{"formula": "Ta6AlSiC4", "sg": "P-6m2", "xc": "PET-OMAD-S (machine-learned potential)", "formation enthalpy [eV/atom]": -0.63}